Relaxed structures from a DFT study of In on Si's site next to Zn on Si's site in Si (Fd-3m)

They can include metastable forms and reference structures, such as a clean host or a free molecule. Learned potentials proposed many of the starting structures, and made any amorphous part.

A periodic cell (InSi254Zn, charge -1), relaxed in HSE06:
256
Lattice="-10.8781 10.8781 10.8781 10.8781 -10.8781 10.8781 10.8781 10.8781 -10.8781" pbc="T T T"
Si 14.97 6.762 -6.761
Si 6.799 9.52 -6.798
Si 12.164 9.333 -6.726
Si 13.601 8.089 -5.385
Si 8.152 8.154 -5.437
Si 10.881 10.842 -5.442
Si 5.442 10.882 -5.438
Si 14.957 4.058 -4.06
Si 6.794 6.8 -4.079
Si 4.08 9.521 -4.081
Si 9.508 9.515 -4.07
Si 6.805 12.243 -4.08
Si 12.234 6.759 -4.038
Si 8.159 5.441 -2.721
Si 13.599 5.41 -2.693
Si 5.437 8.161 -2.718
Si 10.876 8.154 -2.714
Si 2.722 10.881 -2.719
Si 8.153 10.878 -2.714
Si 5.444 13.606 -2.718
Si 2.722 16.313 -2.724
Si 4.093 1.398 -1.397
Si 9.521 1.361 -1.363
Si 6.802 4.081 -1.364
Si 17.672 4.08 -1.359
Si 4.079 6.8 -1.361
Si 9.517 6.8 -1.356
Si 1.37 9.52 -1.352
Si 6.795 9.52 -1.357
Si 4.082 12.242 -1.362
Si 12.239 4.063 -1.343
Si 4.032 17.694 -1.343
Si 2.723 2.774 -0.07
Si 16.318 -0.004 0.004
Si 5.444 0.107 -0.006
Si 8.189 2.746 -0.001
Si 13.598 2.708 0.012
Si 19.03 2.721 -0.004
Si 5.441 5.438 -0.002
Si 10.892 5.45 0.002
Si 2.723 8.157 0.004
Si 8.157 8.161 0.001
Si 0.011 10.877 0.012
Si 5.437 10.881 0.001
Si 2.723 13.602 0
Si 2.611 19.033 -0.004
Si 1.287 1.432 1.174
Si 6.836 1.398 1.346
Si 1.321 17.64 1.346
Si 9.51 -1.358 1.361
Si 14.956 -1.36 1.359
Si 12.234 1.353 1.363
Si 17.677 1.361 1.361
Si 4.081 4.077 1.358
Si 9.539 4.099 1.359
Si 14.958 4.078 1.363
Si 1.358 6.798 1.361
Si 6.799 6.8 1.359
Si 12.248 6.807 1.361
Si -1.359 9.517 1.363
Si 4.079 9.519 1.359
Si 9.519 9.521 1.358
Si 1.366 12.241 1.363
Si 6.8 12.242 1.356
Si 4.077 14.965 1.361
Si -1.358 20.395 1.358
Si 16.318 -2.715 2.716
Si 8.152 0.001 2.721
Si 13.597 -0.001 2.719
Si 19.038 -0.004 2.715
Si 0.003 2.716 2.684
Si 10.879 2.72 2.72
Si 16.32 2.721 2.723
Si 5.508 2.774 2.715
Si 2.723 5.438 2.715
Si 13.601 5.44 2.722
Si 8.187 5.466 2.717
Si -0.002 8.156 2.723
Si 5.434 8.157 2.716
Si 10.889 8.171 2.718
Si -2.721 10.875 2.722
Si 2.72 10.878 2.719
Si 8.157 10.881 2.716
Si -0.001 13.596 2.72
Si 5.439 13.602 2.716
Si 2.718 16.323 2.721
Si -0.055 18.967 2.716
Si 5.443 -2.724 2.827
In 2.649 0.068 2.789
Si 9.52 -4.082 4.08
Si 6.836 -1.373 4.117
Si 12.234 -1.356 4.073
Si -1.337 1.344 4.063
Si 9.516 1.359 4.078
Si 14.958 1.358 4.078
Si -4.073 4.079 4.084
Si 1.375 4.056 4.063
Si 6.838 4.121 4.082
Si 12.239 4.077 4.078
Si -1.359 6.792 4.084
Si 4.077 6.798 4.08
Si 9.534 6.816 4.078
Si -4.078 9.515 4.084
Si 1.361 9.517 4.077
Si 6.79 9.52 4.069
Si -1.358 12.236 4.078
Si 4.075 12.241 4.072
Si 1.36 14.959 4.078
Si -1.402 17.637 4.082
Si 4.264 1.432 4.151
Si 13.598 -2.707 5.427
Si 10.879 0.001 5.439
Si -2.702 2.71 5.429
Si 2.755 2.716 5.435
Si 8.165 2.723 5.443
Si 13.6 2.717 5.437
Si -5.434 5.441 5.448
Si 0.009 5.421 5.429
Si 5.443 5.445 5.441
Si 10.882 5.44 5.436
Si -2.722 8.153 5.448
Si 2.715 8.156 5.441
Si 8.147 8.161 5.424
Si -5.439 10.875 5.443
Si 0.002 10.876 5.436
Si 5.426 10.877 5.427
Si -2.721 13.593 5.436
Si 2.718 13.596 5.439
Si 8.157 13.595 5.435
Si -0.004 16.31 5.443
Si 8.189 -2.721 5.465
Si 5.508 -0.004 5.493
Si 5.44 16.287 5.465
Si 14.957 -6.779 6.777
Si 6.802 -4.083 6.8
Si 12.238 -4.062 6.782
Si 4.081 -1.362 6.796
Si 9.539 -1.36 6.818
Si 1.375 1.344 6.775
Si 6.838 1.363 6.84
Si 12.239 1.358 6.797
Si -1.359 4.078 6.797
Si 4.082 4.089 6.808
Si 9.523 4.081 6.8
Si 14.956 4.076 6.795
Si -4.092 6.811 6.82
Si 1.354 6.792 6.798
Si 6.798 6.803 6.799
Si 12.237 6.796 6.796
Si -6.801 9.52 6.806
Si -1.356 9.519 6.795
Si 4.076 9.517 6.797
Si 9.498 9.518 6.777
Si -4.077 12.239 6.796
Si 1.361 12.236 6.797
Si 6.781 12.237 6.782
Si -1.362 14.952 6.8
Si 13.599 -5.412 8.13
Si 0.009 2.71 8.14
Si 10.851 8.158 8.128
Si 8.131 10.876 8.13
Si -5.439 13.624 8.128
Si 8.159 -5.44 8.161
Si 5.441 -2.722 8.157
Si 10.892 -2.717 8.169
Si 2.723 -0.004 8.157
Si 8.187 -0.002 8.185
Si 5.443 2.721 8.164
Si 10.882 2.717 8.159
Si -2.723 5.442 8.161
Si 2.719 5.444 8.164
Si 8.156 5.438 8.158
Si -5.454 8.173 8.192
Si -0.009 8.153 8.16
Si 5.437 8.16 8.16
Si -8.161 10.88 8.165
Si -2.715 10.875 8.154
Si 2.717 10.875 8.159
Si 0.002 13.594 8.159
Si 5.436 13.583 8.169
Si 12.235 -6.757 9.479
Si 4.079 -4.08 9.52
Si 9.517 -4.075 9.519
Si 1.358 -1.358 9.518
Si 6.799 -1.36 9.52
Si -1.36 1.365 9.512
Si 4.077 1.361 9.518
Si 9.534 1.359 9.536
Si -4.092 4.101 9.531
Si 1.354 4.078 9.512
Si 6.798 4.08 9.523
Si 12.237 4.077 9.516
Si -1.382 6.811 9.531
Si 4.077 6.802 9.521
Si 9.517 6.795 9.514
Si 1.355 9.515 9.517
Si 6.797 9.518 9.517
Si 12.199 9.505 9.481
Si -4.095 9.565 9.534
Si 4.077 12.228 9.526
Si 9.476 12.241 9.479
Si 10.823 10.874 10.808
Si 5.437 -5.438 10.88
Si 10.876 -5.433 10.874
Si 2.723 -2.715 10.877
Si 8.157 -2.718 10.88
Si -0.002 0.004 10.875
Si 5.434 -0.004 10.877
Si -2.722 2.728 10.873
Si 2.715 2.721 10.875
Si 8.147 2.705 10.88
Si -0.009 5.441 10.873
Si 5.437 5.44 10.879
Si 10.851 5.409 10.877
Si -5.454 5.473 10.893
Si -2.754 8.173 10.893
Si 2.716 8.16 10.879
Si 8.159 8.156 10.876
Si -0.004 10.875 10.878
Zn -6.547 9.267 11.986
Si 9.508 -6.789 12.235
Si 6.795 -4.076 12.239
Si 4.079 -1.36 12.239
Si 6.79 1.349 12.239
Si 1.361 1.358 12.237
Si -1.357 4.076 12.239
Si 4.076 4.078 12.236
Si 9.498 4.058 12.237
Si 1.355 6.797 12.234
Si 6.797 6.798 12.237
Si -4.096 6.815 12.285
Si 8.153 -5.434 13.598
Si 5.437 -2.718 13.6
Si 2.72 -0.001 13.597
Si 0.002 2.717 13.595
Si 5.426 2.708 13.596
Si -2.716 5.435 13.595
Si 2.717 5.44 13.594
Si 8.131 5.41 13.596
Si -0.004 8.158 13.594
Si 4.077 6.807 14.947
Si 4.082 -4.081 14.962
Si 1.366 -1.356 14.96
Si -1.358 1.358 14.955
Si 4.075 1.353 14.96
Si -4.077 4.077 14.958
Si 1.361 4.077 14.955
Si 6.781 4.063 14.956
Si 2.723 -2.72 16.321
Si -0.001 0.001 16.316
Si 2.718 2.72 16.316
Si 0.002 5.44 16.313
Si 5.436 5.45 16.302
Si 1.36 1.359 17.678
Si -1.362 4.081 17.671
Si -0.004 2.723 19.029

A periodic cell (InSi254Zn, charge -1), relaxed in DD-r2SCAN (8.5% exact exchange):
256
Lattice="-10.8755 10.8755 10.8755 10.8755 -10.8755 10.8755 10.8755 10.8755 -10.8755" pbc="T T T"
Si 14.966 6.763 -6.762
Si 6.797 9.517 -6.796
Si 12.166 9.335 -6.728
Si 13.596 8.089 -5.385
Si 8.15 8.152 -5.435
Si 10.88 10.84 -5.443
Si 5.44 10.879 -5.436
Si 14.953 4.058 -4.06
Si 6.792 6.798 -4.077
Si 4.079 9.519 -4.079
Si 9.507 9.513 -4.07
Si 6.803 12.24 -4.079
Si 12.231 6.758 -4.037
Si 8.156 5.44 -2.719
Si 13.595 5.41 -2.692
Si 5.435 8.158 -2.717
Si 10.873 8.152 -2.713
Si 2.721 10.878 -2.717
Si 8.152 10.875 -2.714
Si 5.442 13.602 -2.716
Si 2.72 16.311 -2.721
Si 14.952 1.349 -1.351
Si 4.091 1.394 -1.393
Si 9.517 1.36 -1.361
Si 6.8 4.079 -1.363
Si 17.668 4.079 -1.358
Si 4.078 6.798 -1.36
Si 9.515 6.798 -1.355
Si 1.368 9.517 -1.351
Si 6.794 9.518 -1.356
Si 4.081 12.239 -1.36
Si 12.235 4.062 -1.342
Si 4.033 17.691 -1.341
Si 2.72 2.771 -0.067
Si 16.314 -0.004 0.004
Si 5.435 0.097 0.003
Si 8.184 2.743 0
Si 13.595 2.707 0.012
Si 19.026 2.72 -0.004
Si 5.439 5.436 -0.001
Si 10.888 5.447 0.003
Si 2.721 8.155 0.004
Si 8.154 8.158 0.002
Si 0.01 10.874 0.012
Si 5.436 10.878 0.002
Si 2.721 13.598 0.001
Si 2.62 19.034 0.003
Si 1.29 1.427 1.18
Si 6.83 1.394 1.347
Si 1.323 17.639 1.346
Si 9.508 -1.358 1.362
Si 14.952 -1.36 1.36
Si 12.231 1.353 1.364
Si 17.673 1.36 1.361
Si 4.079 4.075 1.358
Si 9.535 4.096 1.36
Si 14.954 4.077 1.363
Si 1.358 6.796 1.361
Si 6.797 6.798 1.359
Si 12.244 6.805 1.361
Si -1.359 9.514 1.363
Si 4.077 9.517 1.36
Si 9.516 9.519 1.359
Si 1.365 12.238 1.364
Si 6.798 12.239 1.357
Si 4.076 14.961 1.362
Si -1.358 20.389 1.358
Si 16.314 -2.715 2.716
Si 8.149 0.001 2.721
Si 13.594 -0.001 2.719
Si 19.033 -0.005 2.715
Si 0.005 2.713 2.685
Si 10.876 2.719 2.72
Si 16.315 2.72 2.723
Si 5.505 2.771 2.717
Si 2.722 5.436 2.715
Si 13.597 5.438 2.722
Si 8.184 5.464 2.718
Si -0.002 8.153 2.723
Si 5.433 8.155 2.716
Si 10.886 8.168 2.718
Si -2.721 10.872 2.722
Si 2.718 10.875 2.719
Si 8.155 10.878 2.716
Si -0.001 13.593 2.72
Si 5.437 13.598 2.716
Si 2.716 16.32 2.721
Si -0.053 18.964 2.717
Si 5.435 -2.717 2.817
In 2.666 0.052 2.772
Si 9.517 -4.081 4.08
Si 14.952 -4.071 4.069
Si 6.83 -1.373 4.114
Si 12.231 -1.356 4.073
Si -1.337 1.343 4.063
Si 4.258 1.427 4.147
Si 9.513 1.358 4.078
Si 14.954 1.358 4.078
Si -4.073 4.077 4.084
Si 1.374 4.055 4.063
Si 6.835 4.119 4.082
Si 12.236 4.076 4.078
Si -1.359 6.791 4.084
Si 4.076 6.796 4.08
Si 9.531 6.814 4.078
Si -4.078 9.512 4.083
Si 1.359 9.515 4.078
Si 6.789 9.517 4.069
Si -1.359 12.233 4.078
Si 4.074 12.238 4.073
Si 1.359 14.955 4.078
Si -1.401 17.634 4.082
Si 13.595 -2.707 5.427
Si 10.876 0.001 5.438
Si -2.702 2.709 5.429
Si 2.753 2.713 5.433
Si 8.163 2.723 5.442
Si 13.596 2.717 5.437
Si -5.434 5.439 5.447
Si 0.009 5.42 5.429
Si 5.441 5.443 5.44
Si 10.879 5.439 5.436
Si -2.722 8.151 5.447
Si 2.714 8.153 5.44
Si 8.146 8.159 5.425
Si -5.439 10.872 5.442
Si 0.001 10.873 5.437
Si 5.425 10.874 5.427
Si -2.721 13.59 5.436
Si 2.717 13.593 5.438
Si 8.155 13.592 5.434
Si -0.005 16.306 5.442
Si 8.184 -2.72 5.463
Si 5.505 -0.003 5.491
Si 5.437 16.285 5.463
Si 14.953 -6.779 6.778
Si 6.8 -4.082 6.799
Si 12.235 -4.062 6.782
Si 4.079 -1.362 6.795
Si 9.535 -1.36 6.816
Si 1.374 1.343 6.774
Si 6.835 1.362 6.838
Si 12.236 1.358 6.796
Si -1.359 4.077 6.796
Si 4.081 4.086 6.806
Si 9.521 4.08 6.799
Si 14.952 4.076 6.796
Si -4.091 6.809 6.818
Si 1.354 6.791 6.797
Si 6.796 6.801 6.798
Si 12.233 6.795 6.796
Si -6.8 9.518 6.805
Si -1.358 9.517 6.796
Si 4.074 9.514 6.797
Si 9.497 9.515 6.778
Si -4.077 12.236 6.796
Si 1.36 12.233 6.796
Si 6.779 12.234 6.782
Si -1.362 14.948 6.799
Si 13.595 -5.412 8.129
Si 0.009 2.709 8.139
Si 10.85 8.156 8.129
Si 8.129 10.874 8.129
Si -5.438 13.618 8.129
Si 8.156 -5.439 8.159
Si 5.439 -2.721 8.156
Si 10.888 -2.717 8.167
Si 2.722 -0.005 8.156
Si 8.184 -0.002 8.184
Si 5.441 2.72 8.163
Si 10.879 2.716 8.158
Si -2.723 5.44 8.16
Si 2.718 5.442 8.161
Si 8.154 5.437 8.157
Si -5.453 8.171 8.189
Si -0.009 8.151 8.159
Si 5.435 8.158 8.159
Si -8.159 10.877 8.164
Si -2.718 10.873 8.155
Si 2.716 10.872 8.158
Si 0.002 13.59 8.158
Si 5.435 13.58 8.167
Si 12.231 -6.757 9.478
Si 4.078 -4.08 9.518
Si 9.515 -4.074 9.517
Si 1.358 -1.358 9.516
Si 6.797 -1.36 9.518
Si -1.359 1.364 9.51
Si 4.076 1.36 9.516
Si 9.531 1.358 9.534
Si -4.091 4.098 9.529
Si 1.354 4.077 9.51
Si 6.796 4.079 9.521
Si 12.233 4.076 9.515
Si -1.381 6.809 9.529
Si 4.076 6.8 9.519
Si 9.514 6.793 9.513
Si 1.354 9.512 9.515
Si 6.795 9.515 9.516
Si 12.199 9.502 9.483
Si -4.097 9.56 9.535
Si 9.475 12.237 9.478
Si 10.822 10.873 10.808
Si 5.435 -5.437 10.878
Si 10.873 -5.433 10.872
Si 2.721 -2.715 10.875
Si 8.154 -2.718 10.878
Si -0.002 0.003 10.873
Si 5.433 -0.004 10.875
Si -2.722 2.727 10.871
Si 2.714 2.72 10.873
Si 8.146 2.705 10.878
Si -0.009 5.439 10.871
Si 5.435 5.439 10.877
Si 10.85 5.41 10.876
Si -5.453 5.47 10.89
Si -2.752 8.171 10.89
Si 2.715 8.157 10.877
Si 8.157 8.155 10.874
Si -0.005 10.872 10.876
Zn -6.553 9.271 11.991
Si 9.507 -6.79 12.232
Si 6.794 -4.076 12.237
Si 4.078 -1.36 12.236
Si 6.789 1.349 12.237
Si 1.359 1.358 12.235
Si -1.358 4.076 12.236
Si 4.074 4.077 12.234
Si 9.497 4.058 12.235
Si 1.354 6.795 12.232
Si 6.795 6.796 12.235
Si -4.097 6.815 12.28
Si 8.152 -5.434 13.595
Si 5.436 -2.718 13.598
Si 2.718 -0.001 13.595
Si 0.001 2.717 13.593
Si 5.425 2.707 13.594
Si -2.718 5.435 13.593
Si 2.716 5.438 13.592
Si 8.129 5.41 13.593
Si -0.005 8.156 13.592
Si 4.081 -4.08 14.959
Si 1.365 -1.356 14.957
Si -1.359 1.358 14.953
Si 4.074 1.353 14.957
Si -4.077 4.076 14.956
Si 1.36 4.076 14.953
Si 6.779 4.062 14.953
Si 2.721 -2.719 16.318
Si -0.001 0.001 16.313
Si 2.717 2.719 16.313
Si 0.002 5.439 16.31
Si 5.435 5.447 16.3
Si 1.359 1.358 17.675
Si -1.362 4.08 17.668
Si -0.005 2.723 19.026

A periodic cell (InSi254Zn, net moment 1 μB), relaxed in r2SCAN:
256
Lattice="-10.8885 10.8885 10.8885 10.8885 -10.8885 10.8885 10.8885 10.8885 -10.8885" pbc="T T T"
Si 9.52 9.526 -9.522
Si 8.162 10.891 -8.162
Si 10.825 8.167 -8.093
Si 9.479 6.799 -6.761
Si 14.962 6.782 -6.778
Si 12.196 9.532 -6.753
Si 9.522 12.252 -6.801
Si 10.882 5.44 -5.435
Si 16.334 5.429 -5.423
Si 8.135 8.168 -5.413
Si 13.601 8.167 -5.436
Si 10.853 10.893 -5.406
Si 8.162 13.612 -5.442
Si 9.524 4.08 -4.076
Si 14.967 4.072 -4.07
Si 6.785 6.805 -4.065
Si 12.244 6.803 -4.077
Si 4.08 9.529 -4.081
Si 9.503 9.526 -4.057
Si 6.803 12.245 -4.084
Si 5.449 2.742 -2.742
Si 10.893 2.722 -2.72
Si 16.331 2.717 -2.713
Si 2.721 5.443 -2.721
Si 8.164 5.447 -2.718
Si 13.609 5.444 -2.717
Si 5.431 8.167 -2.71
Si 10.884 8.166 -2.716
Si 8.152 10.888 -2.705
Si 5.446 13.606 -2.724
Si 2.751 16.34 -2.72
Si 9.533 1.363 -1.364
Si 14.969 1.357 -1.355
Si 20.378 1.395 -1.365
Si 1.363 4.078 -1.359
Si 6.806 4.085 -1.361
Si 12.25 4.084 -1.358
Si 4.078 6.802 -1.355
Si 9.526 6.805 -1.357
Si 4.081 12.251 -1.362
Si 6.795 9.526 -1.35
Si 1.376 14.996 -1.346
Si 10.889 0.001 0.001
Si 16.332 -0.002 0.001
Si 2.725 2.71 0.003
Si 8.173 2.726 -0.003
Si 13.609 2.722 0.003
Si 0.001 5.443 -0.001
Si 5.443 5.44 0.003
Si 10.889 5.446 0.002
Si 2.72 8.166 -0.001
Si 8.163 8.164 0.004
Si 5.439 10.89 0.004
Si 10.896 10.878 0.002
Si 2.724 13.612 0.002
Si 0.002 16.34 0.029
In 2.701 19.018 -0.02
Si 6.796 1.348 1.323
Si 14.97 -1.36 1.361
Si 1.334 1.383 1.373
Si 12.247 1.363 1.364
Si 17.689 1.362 1.361
Si 4.082 4.076 1.36
Si 9.53 4.085 1.361
Si 14.969 4.084 1.362
Si 1.367 6.802 1.356
Si 6.805 6.801 1.364
Si 12.249 6.806 1.362
Si -1.359 9.529 1.358
Si 4.082 9.527 1.36
Si 9.527 9.524 1.362
Si 6.805 12.248 1.361
Si 1.36 12.251 1.36
Si 4.082 14.975 1.36
Si 1.279 17.632 1.54
Zn 4.307 -1.09 1.583
Si 10.89 -2.718 2.722
Si 16.332 -2.719 2.72
Si 8.149 -0.007 2.707
Si 13.609 0 2.722
Si -0.02 2.742 2.727
Si 5.43 2.691 2.708
Si 10.883 2.722 2.726
Si 16.329 2.721 2.721
Si 2.725 5.44 2.721
Si 8.163 5.435 2.726
Si 13.607 5.443 2.724
Si 0.012 8.167 2.709
Si 5.442 8.163 2.721
Si 10.885 8.162 2.723
Si 2.726 10.89 2.717
Si 8.164 10.886 2.721
Si -0.003 13.605 2.724
Si 5.444 13.612 2.722
Si 2.618 -0.012 2.758
Si 2.719 16.282 2.782
Si 9.529 -4.08 4.082
Si 14.969 -4.076 4.078
Si 6.788 -1.378 4.066
Si 12.248 -1.357 4.086
Si 17.688 -1.361 4.086
Si 4.046 1.347 4.074
Si 9.514 1.355 4.076
Si 14.97 1.359 4.082
Si 1.361 4.085 4.084
Si 6.794 4.063 4.073
Si 12.246 4.085 4.088
Si 17.693 4.081 4.077
Si -1.343 6.805 4.063
Si 4.086 6.801 4.083
Si 9.527 6.8 4.087
Si 1.372 9.526 4.073
Si 6.802 9.526 4.08
Si 12.247 9.526 4.08
Si -1.362 12.245 4.081
Si 4.083 12.248 4.083
Si 1.354 14.933 4.121
Si 10.891 -5.441 5.444
Si 16.33 -5.435 5.438
Si 8.166 -2.723 5.444
Si 13.609 -2.72 5.445
Si 5.429 -0.007 5.428
Si 10.884 0.006 5.444
Si 16.329 -0.001 5.444
Si 8.164 2.721 5.442
Si 13.61 2.72 5.44
Si 0.004 5.446 5.443
Si 5.448 5.435 5.441
Si -2.691 8.168 5.413
Si 2.726 8.164 5.441
Si 8.162 8.163 5.44
Si -5.441 10.891 5.44
Si 0.017 10.888 5.43
Si 5.443 10.886 5.442
Si -2.72 13.612 5.44
Si 2.719 2.726 5.451
Si 10.895 5.452 5.458
Si 2.724 13.586 5.468
Si 9.524 -6.799 6.802
Si 14.97 -6.791 6.792
Si 6.804 -4.08 6.807
Si 12.25 -4.081 6.807
Si 4.08 -1.362 6.805
Si 9.526 -1.356 6.804
Si 1.358 1.363 6.811
Si 6.798 1.355 6.793
Si 12.246 1.369 6.808
Si -1.354 4.08 6.802
Si 4.083 4.085 6.808
Si 9.529 4.086 6.807
Si 14.976 4.077 6.796
Si -4.039 6.799 6.757
Si 1.365 6.805 6.804
Si 6.809 6.8 6.805
Si 12.264 6.819 6.82
Si -6.8 9.527 6.798
Si -1.336 9.526 6.781
Si 4.084 9.524 6.805
Si 9.518 9.532 6.796
Si 1.362 12.234 6.819
Si -4.079 12.252 6.8
Si 6.799 12.251 6.802
Si -5.372 8.168 8.103
Si -2.684 10.893 8.131
Si 10.887 -8.162 8.165
Si 8.166 -5.441 8.169
Si 5.444 -2.718 8.168
Si 10.887 -2.721 8.165
Si 2.723 0.001 8.168
Si 8.166 0.006 8.162
Si 13.607 0.003 8.165
Si 0.002 2.722 8.171
Si 5.448 2.722 8.162
Si 10.897 2.741 8.176
Si -2.714 5.44 8.16
Si 2.724 5.446 8.167
Si 8.18 5.452 8.174
Si 0.005 8.166 8.163
Si 5.445 8.162 8.163
Si 10.892 8.189 8.17
Si 2.724 10.878 8.175
Si 8.16 10.891 8.165
Si -6.627 6.744 9.445
Si 6.79 -6.791 9.527
Si 4.08 -4.078 9.527
Si 9.529 -4.081 9.528
Si 1.365 -1.365 9.527
Si 6.808 -1.357 9.526
Si 12.248 -1.359 9.526
Si -1.348 1.346 9.529
Si 4.086 1.363 9.526
Si 9.53 1.369 9.525
Si -4.046 4.045 9.52
Si 1.364 4.084 9.528
Si 6.81 4.085 9.524
Si -1.355 6.803 9.522
Si 4.084 6.806 9.528
Si 9.542 6.819 9.542
Si -4.032 9.533 9.474
Si 1.36 9.524 9.532
Si 6.802 9.526 9.525
Si -6.793 12.272 9.499
Si -5.41 10.877 10.784
Si 10.84 -10.833 10.899
Si 8.143 -8.143 10.892
Si 5.435 -5.435 10.891
Si 2.722 -2.722 10.89
Si 8.167 -2.72 10.887
Si 5.444 0 10.887
Si 10.887 0.003 10.885
Si -2.698 2.698 10.891
Si 2.725 2.722 10.887
Si 8.162 2.72 10.888
Si -5.386 5.394 10.886
Si 0.004 5.444 10.887
Si 5.445 5.443 10.885
Si -2.715 8.168 10.88
Si 2.723 8.166 10.888
Si 8.163 8.17 10.892
Si 9.514 -6.792 12.248
Si 6.801 -4.076 12.247
Si 4.083 -1.36 12.248
Si 1.366 1.357 12.247
Si 6.803 1.359 12.248
Si -1.348 4.073 12.245
Si 4.084 4.084 12.247
Si -4.058 6.783 12.24
Si 1.36 6.81 12.247
Si 6.802 6.804 12.249
Si -1.362 9.527 12.247
Si 9.518 4.077 12.254
Si 8.16 -5.435 13.609
Si 5.442 -2.719 13.61
Si 2.723 -0.002 13.61
Si 8.166 -0.001 13.607
Si 0.008 2.717 13.609
Si 5.443 2.721 13.607
Si -2.702 5.429 13.613
Si 8.158 5.443 13.615
Si 2.724 5.453 13.601
Si -5.432 8.072 13.625
Si 4.083 -4.084 14.969
Si 6.808 -1.361 14.967
Si -1.364 1.362 14.966
Si 4.083 1.362 14.967
Si -4.085 4.086 14.97
Si 1.36 4.098 14.956
Si 6.799 4.081 14.971
Si 5.448 -5.446 16.324
Si 2.725 -2.719 16.329
Si -0.002 0.003 16.327
Si -2.722 2.722 16.333
Si 2.725 2.745 16.309
Si 1.356 1.395 17.656
Si 2.733 0.056 19.006
Si 1.285 -1.188 20.34
